Simulation summary

Calculations on Al incorporated on the Zr sublattice paired with Ga incorporated on the Zr sublattice (Al_Zr–Ga_Zr) in monoclinic ZrO₂ (charge -2, atom: Al with 6 O at 1.87 to 2.24 Å, part of the defect) with r²SCAN yield an Al Bader charge q (ground state) of 2.53 e.
Calculations on an O atom (of a hydroxyl; neighbours Ga at 1.89 Å (which has 4 O), Zn at 1.96 Å (4 O); H at 0.988 Å; 0.99 Å from the defect) at interstitial H (charge +1; as a hydroxyl; nearest metals Ga at 2.3 Å, Zn at 2.6 Å, Ga at 2.7 Å, Zn at 2.9 Å and Zn at 3.1 Å) in amorphous ternary oxide containing gallium and zinc in a mole ratio of 1 to 5 (broadening = 1 eV, energy calibrated to expt. ZnO peak) with r2SCAN with half a core hole (remark: such values missed their lab check; a learned potential made the glass) yield a X-ray absorption onset E_onset at the O K edge (0.25 Mb criterion) of 533.99 eV, an E_centroid (O K-edge XAS, 528–548 eV) of 540.29 eV, an energy of the 1st of 2 peaks in the oxygen K-edge X-ray absorption spectrum of 539.4 eV and an absorption peak position E_peak at the O K edge (peak 2 of 2) of 546.7 eV.
Calculations on Rh_Ir in IrAl(110) (Al/Ir-terminated, site depth 4.4 Å) with rev-vdW-DF2 yield a Δz of Rh from the topmost clean-surface atoms (positive outward) of -4.43 angstrom, an off-center displacement of Rh of 0.01 angstrom, a nearest-neighbor Rh–Al distance of 2.59 angstrom, a nearest-neighbor Rh–Ir distance of 2.98 angstrom, a Bader effective charge of Rh of -1.55 e and a maximum host-atom displacement of 0.01 angstrom.
Calculations on Bi on Re's site at the I2 stacking fault on (0001) in Re (space group P63/mmc) with PBEsol on r2SCAN geometries (remark: not checked against measurements; the reference site may not be converged) yield an E_seg at the site nearest the fault plane, negative for binding of -0.139 eV.
Calculations on Cl incorporated on the C sublattice paired with P incorporated on the Si sublattice (Cl_C–P_Si) in 4H-SiC (global-minimum configuration found for each charge state) with HSE06 (remark: not checked against measurements) yield a change in defect formation energy at -1.5% volumetric strain under hydrostatic deformation, charge state 0 of 267 meV, a change in defect formation energy at +1.5% volumetric strain under hydrostatic deformation, charge state 0 of -265 meV, a strain-induced shift in formation energy under -2% in-plane biaxial strain on (001), charge state q = 0 of 476 meV, a strain-induced shift in formation energy under +2% in-plane biaxial strain on (001), charge state q = 0 of -568 meV, a ΔE_form (-1% strain, uniaxial stress ∥ [100], q = 0, most stable orientation) of 65 meV and a ΔE_form (+1% strain, uniaxial stress ∥ [100], q = 0, most stable orientation) of -129 meV.
Calculations on a Zn atom (bonded to 3 O; to 4 O without the defect; 1.78 Å from the defect) at an O vacancy (charge 0; the missing O was bonded to 1 In, 1 Ga and 2 Zn; nearest metals In at 1.5 Å, Zn at 1.8 Å, Ga at 2.0 Å, Zn at 2.5 Å and Ga at 3.6 Å) in amorphous oxide with a metal composition of In:Ga:Zn = 1:3:2 with HSE06 on r2SCAN geometries (remark: such values missed their lab check; a learned potential made the glass) yield a C_Q (e²qQ/h) of ⁶⁷Zn of -13.6 MHz.
With harmonic transition-state theory on RPBE//rev-vdW-DF2, we obtain for the reaction Si2H6* → SiH3SiH2* + H* on Ru(0001) precovered with 2.5 acac per nm² (1.59 nm² cell, acac: acetylacetonate) (remark: an adsorbate has partly split; an adsorbed state may be short-lived; it may split as it lands) a log10 of the forward rate constant in s⁻¹ at 200 °C of 13.0, a log10 of the forward rate constant in s⁻¹ at 300 °C of 13.1 and a log10 of the forward rate constant in s⁻¹ at 400 °C of 13.1.
With r2SCAN molecular dynamics, we obtain for the recoil ejection of HfF from the surface of fluorinated monoclinic HfO2(-111), with 18.3 F per nm², then modified (O replaced by 2 F: 2.3 per nm²) (outward normal recoil of the entire HfF group, E = 11.92 eV (4 Hf-F + 1 Hf-O bonds to the substrate, Hf depth 2.01 Å from the topmost atom), 1.31 nm² lateral cell, 0 K, 1 trajectory) a ΔE_pot at 15.87 fs of 1.97 eV, a ΔE_pot at 35.54 fs of 5.30 eV, a ΔE_pot at 59.54 fs of 6.68 eV, a ΔE_pot at 92.54 fs of 7.84 eV, a ΔE_pot at 131.54 fs of 8.51 eV and a ΔE_pot at 170.54 fs of 9.17 eV.
With HSE06, we obtain for O_i in a-InGaZnO₄ (site average) (remark: a learned potential made the glass; not checked against measurements; it may sooner change its charge at most sites; a lower hop is often missed) a lowest single-hop barrier (charge 0, the O-O bond passes to another pair of O) of 1.31 eV.
Calculations on an O atom (of a hydroxyl; neighbours Ga at 1.85 Å (which has 4 O), In at 2.15 Å (6 O); H at 0.974 Å; 0.97 Å from the defect) at interstitial H (charge +1; as a hydroxyl; nearest metals Ga at 2.4 Å, In at 2.6 Å, In at 2.7 Å, In at 3.0 Å and Ga at 3.1 Å) in amorphous ternary oxide containing indium and gallium in a mole ratio of 1 to 2 with HSE06 ΔSCF on r2SCAN geometries (remark: a learned potential made the glass; without the cell's charged background, about 0.2 eV higher per unit of positive charge) yield an O 1s BE shift vs. mean O BE of the defect-free film of 1.81 eV.
With HSE06-D3(BJ)//r2SCAN+rVV10, we obtain for the reaction NH3 → NH2* + H* (dissociative adsorption) on monolayer h-BN (cell area 1.35 nm²) (remark: r2SCAN+rVV10 missed its lab check on barriers) an energy barrier relative to the adsorbed reactants of 1.80 eV, a transition-state energy relative to the separated reactants of 1.67 eV, a backward energy barrier of 0.10 eV and an overall E_a (max. rise from any state to a later state) of 1.80 eV.
Calculations on the surface reaction CH₃CO_ads → CH₃_ads + CO_ads over Ir(100) with rev-vdW-DF2 (remark: not checked against measurements) yield an energy change of the surface reaction, each species adsorbed on its own of -0.41 eV.
Calculations on the reaction WO2Cl2(g) + 2/3 NH3(g) → W(s) + 1/3 N2(g) + O2(g) + 2 HCl(g) with ωB97M-V with measured sublimation enthalpies (remark: this method missed its lab check) yield a Δ_rH(298 K) of 5.10 eV.
Calculations on the aqueous reaction Si(OH)2(OSiH3)(CH2NH2) + H3PO4 → Si(OH)2(CH2NH2)(OP(O)(OH)2) + SiH3(OH) (undissociated molecules at 1 mol/L in pure water, no explicit solvent) with ωB97M-V/SMD//B3LYP-D4 (remark: checked against only a few measurements) yield a ΔG of reaction (25 °C) of -52.0 kJ/mol and an electronic reaction energy of -68.7 kJ/mol.
Calculations on the reaction HCOOH* → HCO* + OH* on Mo(110) precovered with 2.3 (Cp) per nm² (1.75 nm² cell) with optB88-vdW//rev-vdW-DF2 (remark: not checked against measurements) yield an energy change of the surface reaction, each species adsorbed on its own of -1.29 eV.
Calculations on P incorporated on the Si sublattice paired with P incorporated on the Si sublattice (P_Si–P_Si) in β-Si₃N₄ (spin state with total moment 1 μB for defect charge +1 and 0 μB for defect charge 0, metastable form of the defect at charge 0) with HISS (remark: one charge is never the lowest (negative U); such barriers missed their lab check, and real ones can be far lower) yield a classical electron capture barrier at charge +1 from the configuration coordinate diagram of 0.81 eV, a Marcus-theory energy barrier to electron capture, initial charge +1 of 0.42 eV, a classical hole capture barrier at charge 0 from the configuration coordinate diagram of 0.94 eV and an E_b (Marcus), hole capture, q = 0 of 0.66 eV.
Calculations on bismuth cluster (n = 2) on a bare GaN(101̄0) substrate (adsorbed without reacting with the surface) with HSE06+D3(BJ)//r2SCAN+rVV10 (remark: the same calculation in r2SCAN+rVV10 missed its lab check) yield a heaped or upright minus flat-lying energy difference of 2.93 eV.
Calculations on the CHCCHCC* → CHCC* + CHC* step on a mixed Al/Co-terminated CoAl(110) slab carrying 6.6 co-adsorbed O per nm² (supercell area of 0.91 nm²) with optB88-vdW//rev-vdW-DF2 (remark: not checked against measurements; the layer rearranges into a higher form than its reference, and a lower one may exist) yield an energy change of the surface reaction, each species adsorbed on its own of -0.38 eV.
With optB88-vdW on rev-vdW-DF2 geometries, we obtain for an ordered monolayer of the carboxylic acid C5H10O2 (R-COOH → RCOO* + ½ H2, R = butyl) on adsorbate-free TiC(100) (4.29 molecules per square nanometre, with 2 in the computational cell) (remark: not checked against measurements) a SAM formation energy per molecule vs the unfunctionalized surface and gas-phase precursor (negative if exothermic) of -1.57 eV.
With DD-RSH-CAM, we obtain for Br incorporated on the S sublattice (Br_S) in ordered GeSe₀.₂₅S₀.₇₅ (space group P1̄) (ordered alloy, Wyckoff position 2i, coordinated by 3 Ge at an average distance of 2.44 Å) a d_min(Br–Ge), q = +1 of 2.67 angstrom, a distance of the Br atom from the lattice site, charge +1 of 0.03 angstrom, a d_min(Br–Ge), q = -1 of 2.69 angstrom and a distance of the Br atom from the lattice site, charge -1 of 0.37 angstrom.
Calculations on Li on Ga's site next to S on O's site in β-Ga2O3 (space group C2/m) (in its lowest form at each charge) with HSE06 (remark: not checked against measurements) yield an algebraically smallest eigenvalue of P_ij, the elastic dipole tensor, in the 0 charge state (positive if the crystal expands) of 1.1 eV, an intermediate principal elastic dipole component, charge 0 (sign convention: positive = expansive) of 11.7 eV and an elastic dipole tensor, max. principal value (q = 0, > 0 for expansion) of 13.8 eV.
With optB86b-vdW on r2SCAN geometries, we obtain for diffusion of interstitial vanadium in Ti₂AlC (space group P6₃/mmc) (remark: not checked against measurements) an activation energy for migration within the (001) plane of 0.42 eV, an upper bound on the 3D migration barrier of 4.75 eV and a solution energy at the highest saddle point, relative to bulk V of 2.61 eV.
With HISS, we obtain for Ga on Si's site near the interface of SiO2 on the polar faces of GaN (5.9 Å into the amorphous SiO2 from interface 1, the Ga face, (0001), of GaN against SiO2, at a site bonded to 4 O, Fermi level at the VBM of GaN, against α-Ga and Si) (remark: one site in one model; a hybrid's energy for a metal is a doubtful reference; not checked against measurements) an E_form(q = 0) of 6.30 eV and an E_form(q = -1) of 6.87 eV.
Calculations on a Ga atom (with a share of the trapped electrons; neighbours O at 1.90, 1.92 and 1.98 Å; nearest metal Ga at 2.54 Å; 2.54 Å from the defect) at interstitial H (charge -1; as a hydroxyl; nearest metals Ga at 2.4 Å, Ga at 2.5 Å, Ga at 2.5 Å, Ga at 2.7 Å and Ga at 2.8 Å) in amorphous In-Ga oxide (In:Ga = 1:5) with LAK on r2SCAN geometries (remark: such values missed their lab check; a learned potential made the glass; metals trap two of the electrons, and in HSE06 such forms are almost never as stable as charge +1) yield a ⁷¹Ga QCC (C_Q) of 40.2 MHz and a quadrupolar asymmetry parameter η_Q of 0.42.
With PBEsol on HSE06 geometries, we obtain for Mg incorporated on the Ti sublattice paired with Mg incorporated on the Ti sublattice (Mg_Ti–Mg_Ti) in rutile (TiO₂) (charge state -1, total spin 1/2, approximate point group C1) (remark: this charge is never the stable one) a spin population summed over all Mg atoms of 0.01 electrons, a spin population summed over all O atoms of 1.01 electrons and a spin population summed over all Ti atoms of -0.02 electrons.
Calculations on the band of the symmetric C-H stretch of CH3 bonded to C (mixed with the symmetric C-H stretch of CH2 bonded to C and N; 2 modes per cell) at the reacting site after the step O-SiMe3* + SiH2(NEt2)2 → O-SiH2(NEt2)* + SiMe3(NEt2) (earlier: SiMe3(NMe2) binds at O-H and loses NMe2 as HNMe2) on Q³ α-cristobalite SiO₂(101) surface (4.9 SiOH nm⁻²) (1.6 nm² surface cell) with r2SCAN+rVV10 (remark: not checked against measurements; the product may have lower forms) yield an infrared band strength per cell for out-of-plane polarisation of 7.1 km/mol.
With rev-vdW-DF2, we obtain for the band of the rock of CH3 bonded to N (the 2nd highest in wavenumber of 3 such; one mode per cell) at the reacting site after the step Ge-H* + SiMe3(NMe2) → Ge-NMe2* + SiHMe3 on Ge(100)-(2×1)-H phase with all dimers doubly occupied as H–Ge–Ge–H (1.3 nm² surface cell) (remark: not checked against measurements; the product may have lower forms) an infrared band strength per cell for out-of-plane polarisation of 1.5 km/mol.
Calculations on an In atom (bonded to 5 O and 1 H; to 5 O without the defect; 1.81 Å from the defect) at an O vacancy holding two H (charge 0; as two H on metals; the missing O was bonded to 3 In and 1 Ga; nearest metals Ga at 2.1 Å, In at 2.2 Å, In at 2.2 Å, In at 2.3 Å and In at 3.6 Å) in amorphous In-Ga oxide (In:Ga = 3:1) with LAK on r2SCAN geometries (remark: such values missed their lab check, which had only other elements; a learned potential made the glass) yield a quadrupole coupling constant C_Q of ¹¹⁵In of 274 MHz.
Calculations on a 7-cation-layer (112̄0) free-standing slab of La₂O₃ in the hexagonal P-3m1 phase (pristine surface, indexed using lattice parameters 3.9, 3.9 and 6.1 Å) with r2SCAN+rVV10 (remark: the same calculation in HSE06 missed its lab check; the k-mesh can miss a band edge) yield an ionisation energy from the bulk band edge (mean of both faces) of 4.38 eV.
Calculations on gaseous Co(CF3)(CO)4 (name: tetracarbonyl(trifluoromethyl)cobalt) with binary-encounter-Bethe (BEB) theory on Hartree-Fock orbitals with an ωB97M-V threshold (remark: not checked against measurements; its ionization threshold is unsure) yield a Maxwellian electron-impact ionization rate coefficient at T_e = 2 eV of 2e-16 m³/s, a Maxwellian electron-impact ionization rate coefficient at T_e = 3 eV of 1.5e-15 m³/s, a Maxwellian electron-impact ionization rate coefficient at T_e = 5 eV of 1.1e-14 m³/s and a Maxwellian electron-impact ionization rate coefficient at T_e = 10 eV of 7.2e-14 m³/s.
With r2SCAN+rVV10, we obtain for GaEt3 adsorbed on fluorinated rutile SnO2(110), with 4.7 terminal F and 4.7 bridging F per nm² (coverage 0.78 per nm², intact) (remark: the gap nearly closes, so it's sensitive to the cell and method; at best metastable, as a reacted form is lower in r2SCAN+rVV10) a Q_Bader(adsorbate), net of 0.92 e, a vacuum level shift upon adsorption of -2.58 eV and an absolute net spin population of the adsorbate from Hirshfeld analysis of 0.98 μ_B.
Calculations on the elementary reaction TiCl₄(ads) + SiCl₃(ads) → TiCl₃(ads) + SiCl₄(ads) on the Si/Ti-terminated (131) surface of C54-TiSi₂ in the a < b < c setting with harmonic transition-state theory on RPBE//rev-vdW-DF2 (remark: further bonds break past the saddle) yield a base-10 logarithm of the per-site forward rate constant in s⁻¹ at 200 °C and unit coverages of -2.3, a base-10 logarithm of the per-site forward rate constant in s⁻¹ at 300 °C and unit coverages of 0.3, a base-10 logarithm of the per-site forward rate constant in s⁻¹ at 400 °C and unit coverages of 2.2 and a log₁₀(k_−1/s⁻¹), reverse step, per site with θ = 1 for each reacting adsorbate, T = 300 °C of 6.5.